Computed values

RbS5SiTa (space group #2) / r2SCAN+rVV10 / SOC-corrected cohesive energy: 4.74 eV per atom
HfK2O4Zn (space group #82) / r2SCAN / SOC-corrected cohesive energy: 4.96 eV per atom
KNaS4W (space group #11) / r2SCAN+rVV10 / SOC-corrected cohesive energy: 4.23 eV per atom
HfP2S8 (space group #12) / r2SCAN+rVV10 / SOC-corrected cohesive energy: 4.01 eV per atom
IrO6YZr (space group #163) / r2SCAN / SOC-corrected cohesive energy: 6.26 eV per atom
HfNi9Zr2 (space group #123) / r2SCAN / SOC-corrected cohesive energy: 5.28 eV per atom
Al2Fe2HfIr2Zr (space group #115) / r2SCAN / SOC-corrected cohesive energy: 5.77 eV per atom
PtO2 (space group R-3m) / r2SCAN+rVV10 / SOC-corrected cohesive energy: 4.39 eV per atom
Li5PtO4 (space group P-1) / r2SCAN / SOC-corrected cohesive energy: 4.09 eV per atom
C4Cl2K2N4Pt (space group #14) / r2SCAN / SOC-corrected cohesive energy: 4.87 eV per atom
PtBe5 (space group F-43m) / r2SCAN / SOC-corrected cohesive energy: 4.51 eV per atom
Be3WN4 (space group Pmn21) / r2SCAN / SOC-corrected cohesive energy: 5.74 eV per atom